Calculated properties

Formula	Space group	System	Functional	Remark	Result
2H-WS2:Cl (P63/mmc, [Cl] = 3.7×10²⁰ cm⁻³, 1% of S sites)	-	bulk layered crystal, periodic array of neutral dopants, at the undoped r2SCAN+rVV10 lattice, site symmetry m, no spin-orbit coupling	TASK on r2SCAN+rVV10 geometries	not checked against measurements; another form is close in energy, and other methods may prefer it	Cl contribution to the conduction band minimum 1.9 %; conduction band edge spin splitting (minority minus majority) 0.006 eV
the reaction AlH(CH3)2* → AlH(CH3)* + CH3* on Al-terminated Al3Ti(110) precovered with 10.0 Cl per nm²	-	1.4 nm² cell	harmonic transition-state theory on rev-vdW-DF2	this method missed its lab check on clean surfaces' barriers; the surface itself rearranges; an adsorbed state may be short-lived; the layer has a lower arrangement that the search missed; may include a further rebuilding of the surface; only an estimate, as no saddle converged	log₁₀ of the forward rate constant kf (s⁻¹) at 200 °C -0.7; log₁₀ of the forward rate constant kf (s⁻¹) at 300 °C 1.3; log₁₀ of the forward rate constant kf (s⁻¹) at 400 °C 2.8
elementary step *HCOOH → *CHOH + *O on Ru(0001) in the presence of 1.9 adsorbed MeCp per nm²	-	1.59 nm² cell	harmonic transition-state theory on rev-vdW-DF2	this method missed its lab check on clean surfaces' barriers	log₁₀ of the forward rate constant kf (s⁻¹) at 200 °C 4.7; log₁₀ of the forward rate constant kf (s⁻¹) at 300 °C 6.0; log₁₀ of the forward rate constant kf (s⁻¹) at 400 °C 6.9
Sb on Ru's site in amorphous Ru46W28N26	-	mean over sites	PBEsol on r2SCAN geometries	not checked against measurements; a learned potential made the glass; only 2 sites gave a value	substitutional energy with respect to bulk antimony and bulk ruthenium 0.03 eV
a-Si:H (10% H, H12Si108 cell)	-	reaction Si-H + HCl → Si-Cl + H2 of one molecule with one Si-H bond, at one 1.5 Å bond picked as typical, with the attacked Si bonded to H at 1.50, Si at 2.38, Si at 2.39 and Si at 2.41 Å, and the leaving H to 1 Si	r2SCAN+rVV10	not checked against measurements; a learned potential made the glass; some cells of the glass have a lower form	energy of the molecular precursor state relative to the gas-phase molecule plus the empty glass 0.81 eV
orthorhombic Si2CN4	Aea2	Bi_Si center	G0W0@r2SCAN + r2SCAN relaxation energies	spin-orbit coupling matters here, and is left out; the carriers may be the host's own; a charge may not be stable; the host's gap may be too narrow; not converged with the cell's size; not checked against measurements	(−/2−) CTL above the VBM 5.83 eV
O vacancy with added S near the amorphous HfO2/amorphous SiO2 interface	-	0.3 Å into the amorphous HfO2 from interface 1	r2SCAN	one site in one model; a metastable level in HSE06; the glass itself may hold the carrier; the same calculation in HSE06 missed its lab check	ε(+1/0) − E_VBM, a-HfO2 0.19 eV
Na-Y co-doped h-BN-like ZnO (8.33% Na, 8.33% Y of cation sites), constrained to be planar	-	stress-free, one quasi-random Zn40Na4Y4O48 cell	PBEsol	the same calculation in HSE06 missed its lab check	theoretical band gap Eg (counting any defect levels) 0.97 eV
saddle point for N migration into the Al-terminated (100) surface of RuAl	-	the most weakly bound atom of an adsorbed layer of 5.6 N atoms/nm² (4 per cell), with the others left on the surface, between its most stable site on the surface and that up to 2.15 Å deep	rev-vdW-DF2	the saddle leads to a state with another adatom moved	largest shift in a host atom's position caused by all nitrogen atoms in the cell 1.32 Å; host-lattice strain energy per cell due to all N atoms 4.05 eV
Si_Hf near the o-phase Hf0.5Zr0.5O2(100)/amorphous SiO2 heterointerface	-	0.1 Å into the amorphous SiO2 from interface 1, at a site bonded to 6 O	TASK	one site in one model; includes a wider rearrangement of the stack; not converged with the cell's size; the same calculation in HSE06 missed its lab check	effective correlation energy U for defect charge q = -1 -1.37 eV
reaction CuCl* → Cu* + Cl* on Al-terminated θ-CuAl2(001) precovered with 6.2 C2H5 per nm²	-	1.46 nm² cell	harmonic transition-state theory on optB88-vdW//rev-vdW-DF2	the same calculation in rev-vdW-DF2 missed its lab check on clean surfaces' barriers; the layer has a lower arrangement that the search missed; the surface itself rearranges; any barrier to entering the layer is left out	log10 of the reactive sticking probability at 300 °C, assuming no blocking by the layer 0.0
reaction NbCl5* → NbCl4* + Cl* on Si-terminated NbSi2(10-12) precovered with 6.5 CH3 per nm²	-	1.53 nm² cell	RPBE//rev-vdW-DF2	the surface itself rearranges; the layer rearranges into a higher form than its reference, and a lower one may exist; may include a further rebuilding of the surface; getting through the layer probably has a higher barrier; it binds differently on the clean surface	ETS(covered) − ETS(clean), both relative to the gas phase 3.58 eV
zinc blende GeSi	-	W_Ge center, ordered model, charge -2, no free-carrier scattering	HSE06 (partly with r2SCAN force constants) + T-matrix and Boltzmann transport	the same calculation in r2SCAN missed its lab check on dopants that give free carriers; from a small supercell, whose images affect the defect strongly; the real, disordered material conducts heat much less well	κ_lat(300 K) at a defect concentration of 1×10¹⁷ cm⁻³ 132 W/(m·K); lattice thermal conductivity at room temperature for a defect concentration of 1 × 10¹⁸ cm⁻³ 125 W/(m·K); lattice thermal conductivity at room temperature for a defect concentration of 1 × 10¹⁹ cm⁻³ 92.9 W/(m·K); κph (T = 300 K, N_def = 1 × 10²⁰ cm⁻³) 43.8 W/(m·K); 300 K lattice thermal conductivity at a defect density of 1E21 cm-3 14.9 W/(m·K)
tetragonal TiAlN2	I41/amd	Fe_Al center, an ordered alloy	RPBE on r2SCAN geometries	not checked against measurements	solution energy of Fe relative to bulk Fe and bulk Al 1.85 eV
Zn2SnO4 (P4122) doped with 1.5×10^21 cm^-3 Hf on Zn sites (6.25% substitution)	-	periodic array of neutral dopants, site beside 6 O, at the undoped r2SCAN lattice, site symmetry 2, no spin-orbit coupling	LAK on r2SCAN geometries	the same calculation in HSE06 missed its lab check; another form is close in energy, and other methods may prefer it	EF − EV 4.101 eV; energy upshift ΔE of the fundamental absorption edge 1.838 eV; electron Drude effective mass 0.617 mₑ; bare plasma energy 2.63 eV
perovskite-phase BaZrO3 with 2 gallium substituted for zirconium and 1 oxygen vacancy for every 8 formula units	-	lowest arrangement found, stress-free, space group Amm2, pseudocubic axes a ≤ b ≤ c	PBEsol on r2SCAN+rVV10 geometries	this method missed its lab check; its symmetry isn't settled	optical dielectric constant along the a axis 4.86; high-frequency relative permittivity ε∞ in the b direction 4.86; optical-frequency dielectric constant for E ∥ c 4.74